Computed values

La2PdAl4Ge2 (I4/mmm); DFT-r2SCAN; abs(CQ) for Pd: 17.0 MHz; highest nuclear quadrupole resonance frequency of palladium: 5.11 MHz; EFG tensor eigenvalue Vzz for Al: 3.38 ×10²¹ V/m²; asymmetry parameter of the electric field gradient at Al: 0.53; abs(CQ) for Al: 12.0 MHz; highest nuclear quadrupole resonance frequency of aluminum: 3.42 MHz
RbGdTe2 (R-3m); r2SCAN+rVV10; abs(CQ) for Gd: 26.5 MHz; highest nuclear quadrupole resonance frequency of gadolinium: 13.3 MHz; EFG tensor eigenvalue Vzz for Te: -0.31 ×10²¹ V/m²; asymmetry parameter of the electric field gradient at Te: 0.09
Sr6Sb2AsSe (P21/c); r2SCAN+rVV10; abs(CQ) for As: 42.2 MHz; highest nuclear quadrupole resonance frequency of arsenic: 24.3 MHz; EFG tensor eigenvalue Vzz for Se: -4.76 ×10²¹ V/m²; asymmetry parameter of the electric field gradient at Se: 0.80
orthorhombic Al₂LaCa (Amm2); DFT-r2SCAN; abs(CQ) for La: 6.52 MHz; highest nuclear quadrupole resonance frequency of lanthanum: 1.37 MHz
tetragonal AlInZnS₄ (I-4); DFT-r2SCAN; abs(CQ) for In: 28.0 MHz; highest nuclear quadrupole resonance frequency of indium: 4.66 MHz; EFG tensor eigenvalue Vzz for Al: 0.164 ×10²¹ V/m²; asymmetry parameter of the electric field gradient at Al: 0.00; abs(CQ) for Al: 0.581 MHz; highest nuclear quadrupole resonance frequency of aluminum: 0.174 MHz
C11H8BrNO3 (P-1); r2SCAN+rVV10; abs(CQ) for Br: 548 MHz; highest nuclear quadrupole resonance frequency of bromine: 274 MHz
RbAuI2 (R-3m); r2SCAN+rVV10; abs(CQ) for I: 811 MHz; highest nuclear quadrupole resonance frequency of iodine: 243 MHz
tetragonal InRuLa₂C (P4/mmm); DFT-r2SCAN; abs(CQ) for Ru: 282 MHz; highest nuclear quadrupole resonance frequency of ruthenium: 84.5 MHz; EFG tensor eigenvalue Vzz for In: -3.60 ×10²¹ V/m²; asymmetry parameter of the electric field gradient at In: 0.00; abs(CQ) for In: 67.3 MHz; highest nuclear quadrupole resonance frequency of indium: 11.2 MHz
orthorhombic NpK₂RbO₅ (Immm); DFT-r2SCAN; abs(CQ) for K: 3.68 MHz; highest nuclear quadrupole resonance frequency of potassium: 1.89 MHz; EFG tensor eigenvalue Vzz for Np: -48.9 ×10²¹ V/m²; asymmetry parameter of the electric field gradient at Np: 0.02
monoclinic InKCsCl₃ (C2/m); r2SCAN+rVV10; abs(CQ) for K: 1.66 MHz; highest nuclear quadrupole resonance frequency of potassium: 0.871 MHz; EFG tensor eigenvalue Vzz for In: -5.39 ×10²¹ V/m²; asymmetry parameter of the electric field gradient at In: 0.86; abs(CQ) for In: 101 MHz; highest nuclear quadrupole resonance frequency of indium: 15.7 MHz
Sc2ZrGa4 (Immm); DFT-r2SCAN; abs(CQ) for Zr: 3.68 MHz; highest nuclear quadrupole resonance frequency of zirconium: 1.04 MHz
triclinic C₂₀H₁₄I₂N₄O₂ (P-1); r2SCAN+rVV10; abs(CQ) for I: 2249 MHz; highest nuclear quadrupole resonance frequency of iodine: 675 MHz